With optB88-vdW, we obtain for TiGe2 in I4/mmm a formation energy from the elements of -0.18 eV/atom.
With optB88-vdW, we obtain for Al₂NaZn₂ in No. 139 (remark: doubtful: it includes the strain energy of another functional's geometry) a formation energy from the elements of 0.07 eV/atom.